{"compound": "Si(100)-(2×1), with one H on each dimer atom", "system": "band of the bend of CH bonded to two C and Hf (the 6th highest in wavenumber of 6 such; 3 modes per cell) at the reacting site after the step Si-H* + HfCp(NMe2)3 → Si-Hf(C5H5)(NMe2)2* + HNMe2, 1.2 nm² cell", "method": "r2SCAN+rVV10", "remark": "the product may have lower forms", "lowest harmonic frequency in the band [cm^-1]": 799, "highest harmonic frequency in the band [cm^-1]": 818}
{"compound": "α-cristobalite SiO2(101) with 4.9 single silanols per nm²", "system": "band of the bend of OH bonded to Si (mixed with the motion of the slab's own bonds; Si-O stretch of OH bonded to Si; 4 modes per cell) at the reacting site before the step O-H* + HfCp(NMe2)3 → O-Hf(C5H5)(NMe2)2* + HNMe2, 1.6 nm² cell", "method": "r2SCAN+rVV10", "remark": "such values missed their lab check in r2SCAN+rVV10", "lowest harmonic frequency in the band [cm^-1]": 952, "highest harmonic frequency in the band [cm^-1]": 984, "harmonic IR band position for out-of-plane polarization [cm^-1]": 958, "harmonic vibrational frequency (E ∥ surface) [cm^-1]": 972}
{"compound": "β-Si3N4(0001) surface terminated with 6.0 NH2 and 6.0 NH per nm²", "system": "band of the rock of NH2 bonded to Si (mixed with the bend of NH bonded to two Si; 7 modes per cell) at the reacting site before the step N-MoF5* + N2H4 → N-MoF4(NHNH2)* + HF (earlier: MoF6 binds at N-H and loses F as HF; one surface proton had also moved), simulation cell of 1.5 nm²", "method": "r2SCAN+rVV10", "remark": "such values missed their lab check in r2SCAN+rVV10; less sure, as it couples to atoms that were held", "lowest harmonic frequency in the band [cm^-1]": 799, "highest harmonic frequency in the band [cm^-1]": 881}